1. Cu3Pd2Ti2 (C2/m, No. 12): r2SCAN average interband contribution to Im(ε) in the 800–2500 nm range 28
2. Pt2Ir (I4/mmm, No. 139): r2SCAN spectral reflectance R(λ) at 450 nm 74 %, spectral reflectance R(λ) at 550 nm 75 %, spectral reflectance R(λ) at 633 nm 78 %, spectral reflectance R(λ) at 650 nm 78 %
3. BiYO2S (P21/m, No. 11): r2SCAN shifted to the HSE06 gap photon energy at which the direct absorption coefficient reaches 1 μm⁻¹ 3.65 eV, calculated absorption threshold measured from the band-gap energy 0.66 eV, photon energy at which the direct absorption coefficient reaches 10 μm⁻¹ 3.99 eV, absorption coefficient at 589 nm from direct transitions 0.00 per μm, limiting efficiency of a 0.5-micrometre-thick solar cell based on the direct absorption spectrum 0.6 %
4. AlInCu2Se4 (I-4, No. 82): r2SCAN occupation n_3d per Cu atom 9.8, centroid of the occupied Cu 3d PDOS (E_VBM = 0) -1.61 eV, occupation n_5s per In atom 1.0, centroid of the occupied In 5s PDOS (E_VBM = 0) -6.62 eV, occupation n_5p per In atom 1.5, occupation n_3p per Al atom 1.6